Calculated properties

DFT (PBEsol) run on Al2PSb in R3m, (11-20) surface, 10.3 Å film finished: calculated bandgap energy = 0.4 eV
DFT (PBEsol) run on monoclinic HfWN2O2 (010) surface in Pc, #7, film 10.1 angstroms in thickness finished: calculated bandgap energy = 2.1 eV
HSE06 hybrid DFT run on trigonal YScAlN3 (11-20) surface in P3m1, #156, film 9.5 angstroms in thickness finished: calculated bandgap energy = 2.0 eV
r2SCAN+D3(BJ) run on tetragonal Al3P2As (100) surface in I-4m2, #119, film 9.9 angstroms in thickness finished: calculated bandgap energy = 1.2 eV
HSE06@PBE run on monoclinic WMoSe3Te in P2/m, #10, isolated sheet, 2 monolayers finished: calculated bandgap energy = 1.6 eV
DFT (PBEsol) run on NiAs-type CrTe in P6_3/mmc, #194 finished: calculated bandgap energy = 0.0 eV; vs experimental value: band gap 0 eV (B8_1 (NiAs type), metallic, no gap)
LAK run on pyrite-type MgTe2 in Pa-3, (111) surface, 12.3 Å film finished: calculated bandgap energy = 1.0 eV
PBE0 run on tetragonal Ba6SnSiO10 in I-42m, #121 finished: calculated bandgap energy = 4.1 eV
DFT (PBE) run on tetragonal W2AlSi3 (110) surface in P4mm, #99, film 9.1 angstroms in thickness finished: calculated bandgap energy = 0.0 eV
r2SCAN meta-GGA run on Si (001) surface, 10.9 Å film with H-terminated surfaces finished: calculated bandgap energy = 1.4 eV; vs experimental value: bulk Si (Fd-3m): band gap 1.11 eV (indirect)
DFT-LDA run on K2HgO2 in I4/mmm finished: calculated bandgap energy = 2.1 eV
HSE06+D3(BJ) run on zinc-blende AlAs in F-43m, (110) surface, 8.1 Å film finished: calculated bandgap energy = 1.9 eV; vs experimental value: bulk AlAs (F-43m): band gap 2.16 eV (approximate)
DFT (PBEsol) run on monoclinic Ga6P3Sb2As (100) surface in C2, #5, film 18.4 angstroms in thickness finished: calculated bandgap energy = 0.7 eV
WC run on cubic AuAlGa (110) surface in F-43m, #216, film 8.5 angstroms in thickness finished: calculated bandgap energy = 0.0 eV
PBE+D3 run on Te2GeO6 in P21/c, (010) surface, 13.8 Å film finished: calculated bandgap energy = 2.4 eV
DFT (PBE) run on PbCaO2 in Pmma, (100) surface, 4.9 Å film finished: calculated bandgap energy = 2.1 eV